Computed values

r2SCAN predicts that Ga₂AuPdCa (space group #119) has a Ca-3d N(E_F) per eV per Ca atom of 0.34, a Pd-4d N(E_F) per eV per Pd atom of 0.24, an Au-5d N(E_F) per eV per Au atom of 0.11, a Ga-4s N(E_F) per eV per Ga atom of 0.062 and a Ga-4p N(E_F) per eV per Ga atom of 0.48.

r²SCAN+U gives rhombohedral NiLaO₃ a La-5d N(E_F) per eV per La atom of 0.007, a La-4f N(E_F) per eV per La atom of 0.004, a Ni-3d N(E_F) per eV per Ni atom of 0.18 and an O-2p N(E_F) per eV per O atom of 0.15.

r2SCAN gives Au₂RhZr (space group #119) a Zr-4d N(E_F) per eV per Zr atom of 0.56, a Rh-4d N(E_F) per eV per Rh atom of 0.24 and an Au-5d N(E_F) per eV per Au atom of 0.054.

r2SCAN predicts that GaZnPd₂La (space group #119) has a La-5d N(E_F) per eV per La atom of 0.80, a La-4f N(E_F) per eV per La atom of 0.12, a Pd-4d N(E_F) per eV per Pd atom of 0.20, a Zn-3d N(E_F) per eV per Zn atom of 0.008, a Ga-4s N(E_F) per eV per Ga atom of 0.073 and a Ga-4p N(E_F) per eV per Ga atom of 0.69.

r2SCAN predicts that Be₂ReTa₂ (space group #127) has a Ta-5d N(E_F) per eV per Ta atom of 0.34 and a Re-5d N(E_F) per eV per Re atom of 0.45.

r2SCAN gives WV₃Nb (space group #12) a Nb-4d N(E_F) per eV per Nb atom of 0.84, a V-3d N(E_F) per eV per V atom of 1.25 and a W-5d N(E_F) per eV per W atom of 0.60.

r2SCAN predicts that MnW₃Ta₄ (space group #123) has a Ta-5d N(E_F) per eV per Ta atom of 0.31, a W-5d N(E_F) per eV per W atom of 0.55 and a Mn-3d N(E_F) per eV per Mn atom of 0.42.

r2SCAN gives IrZrBa (space group #129) a Ba-5d N(E_F) per eV per Ba atom of 0.98, a Zr-4d N(E_F) per eV per Zr atom of 1.11 and an Ir-5d N(E_F) per eV per Ir atom of 0.33.

r2SCAN predicts that Tl₇SbH₁₂ (space group #6) has a Tl-6s N(E_F) per eV per Tl atom of 0.055, a Tl-6p N(E_F) per eV per Tl atom of 0.40, a Sb-5s N(E_F) per eV per Sb atom of 0.043, a Sb-5p N(E_F) per eV per Sb atom of 0.22 and a H-1s N(E_F) per eV per H atom of 0.002.

r2SCAN gives Zr₃BSe₂ (space group #70) a Zr-4d N(E_F) per eV per Zr atom of 0.46, a B-2p N(E_F) per eV per B atom of 0.037 and a Se-4p N(E_F) per eV per Se atom of 0.037.

r2SCAN gives Zr₄MnSe₈ (space group #12) a Mn-3d N(E_F) per eV per Mn atom of 0.20, a Zr-4d N(E_F) per eV per Zr atom of 0.78 and a Se-4p N(E_F) per eV per Se atom of 0.091.

r2SCAN predicts that GaZnIrNi (space group #216) has a Ni-3d N(E_F) per eV per Ni atom of 0.75, an Ir-5d N(E_F) per eV per Ir atom of 0.50, a Zn-3d N(E_F) per eV per Zn atom of 0.012, a Ga-4s N(E_F) per eV per Ga atom of 0.034 and a Ga-4p N(E_F) per eV per Ga atom of 0.25.